F on O's site in amorphous Ga2O3, at an O site originally bonded to Ga at 1.82 Å, Ga at 1.91 Å, Ga at 1.95 Å, Fermi level at the conduction band minimum, against ½F2 and ½O2 by DD-PBE0 (remark: a learned potential made the glass; not checked against measurements; one site in one model) -> formation energy in charge state +1 0.47 eV
Ti(cyclo[CCHCHCHCHCH]) adsorbed on N/Ti-terminated TiN(100) by r²SCAN+rVV10//rev-vdW-DF2 (remark: the same calculation in rev-vdW-DF2 missed its lab check) -> formation energy E_f with respect to solid titanium and gaseous CH4 and H2 7.73 eV
chain-C6 adsorbed on Ni/Si-terminated NiSi(111), chain-C6: a chain of bare carbon atoms by rev-vdW-DF2 (remark: this method missed its lab check; the surface itself rearranges) -> reaction energy of formation from gaseous CH4 and gaseous H2 11.29 eV
CH2CCH adsorbed on Al/Ir-terminated IrAl(110) by RPBE//rev-vdW-DF2 (remark: the same calculation in rev-vdW-DF2 missed its lab check) -> reaction energy of formation from gaseous CH4 and gaseous H2 3.83 eV